| Compound | System | Theory | Remark | Result |
|---|---|---|---|---|
| bare InAs film surface, (110) orientation | reaction WF6 → WF5* + F* (dissociative adsorption), 1.57 nm² cell | r²SCAN+rVV10 | not checked against measurements | adsorption energy before reaction (negative if bound) -0.66 eV; reaction energy (from the separated reactants to the product) -0.18 eV |
| 4H-SiC | B_Si–Mg_Si, 4H polytype, charge -2, spin 1/2, on the quasi-cubic site of Si and the quasi-cubic site of Si, about C1 symmetry, nucleus: Si with 4 C at 1.87 to 1.91 Å, 1.88 Å from the atom with the most spin | r²SCAN on HSE06 geometries | - | net spin on the atom (in its Voronoi cell) 0.008 electrons |
| gaseous Si(SiH3)Cl2 | name: dichloro(silyl)silicon | binary-encounter-Bethe (BEB) theory on G0W0 levels//ωB97X-D3(BJ) | this method missed its lab check | peak total electron-impact ionization cross section 14.8 Å² |
| interstitial W in a-C:H (36 at.% H) | mean over cells' lowest sites | HSE06 on r²SCAN geometries | not checked against measurements; the glass is a bond-switching model; an electronic state is unsure; inside a band | transition level above valence band (+2/+1) -0.82 eV |
| bare wurtzite ZnO(10-10) | ordered monolayer of the sulfonic acid C18H38O3S (R-SO3H → RSO3* + H*, R = octadecyl, H* on a surface anion), 2.39 molecules per nm², 2 per cell | BEEF-vdW on rev-vdW-DF2 geometries | this kind of calculation missed its lab check; such changes were mostly too negative | change in work function on coating (the step in the vacuum level, with no band bending) -0.17 eV |
| amorphous In-Ga oxide (In:Ga = 2:1) | O atom (bonded to 2 In and 2 Ga; 3.34 Å from the defect) at an O vacancy (charge 0; the missing O was bonded to 1 In and 2 Ga; nearest metals In at 1.8 Å, Ga at 1.8 Å, Ga at 2.7 Å, Ga at 3.0 Å and In at 3.6 Å) | DFT (r2SCAN) | not checked against measurements; a learned potential made the glass; the structure isn't a minimum in HSE06; it may ionize in a larger cell; with the core hole its sign may differ | initial-state O 1s binding-energy shift (relative to its element's mean in the defect-free film) 0.26 eV; initial-state O 1s binding-energy shift (relative to the same atom without the defect) -0.12 eV |
| GaP(110) (clean surface) | etch step *GaCl2 + Cl2(g) → *GaCl2-Cl + Cl (on 1 P), where Cl is shared with Ga (Cl2 splitting its Cl-Cl bond; once the site has reacted with 2 Cl2), 1.25 nm² cell | r²SCAN+rVV10 | charges from the smooth valence density | total Bader charge of the atoms that came from the gas (with the products adsorbed) -1.14 e |
| vacuum-separated Hf₀.₅Zr₀.₅O₂ (101) slab containing 5 cation planes and constructed from the tetragonal structure (space group P42/nmc) | indexed on a 3.6 × 3.6 × 5.2 Å cell, Hf and Zr in alternate planes, with 3 NH3 taken up on each face per 45 Å² cell | r²SCAN on r²SCAN+rVV10 geometries | not checked against measurements; it may have no barrier to the lower form; sensitive to the arrangement of H; only metastable | magnitude of the difference between its faces' vacuum levels 0.08 eV |